[r²SCAN] Cs2Zn2SnTe4 [C2/m]: average distance from the Zn site to its 4 nearest neighbors = 2.717 Å
[r²SCAN] NaTlZnS2 [C2/m]: average distance from the Zn site to its 4 nearest neighbors = 2.385 Å
[r²SCAN] LaGaZn [C2/m]: average distance from the Zn site to its 4 nearest neighbors = 2.743 Å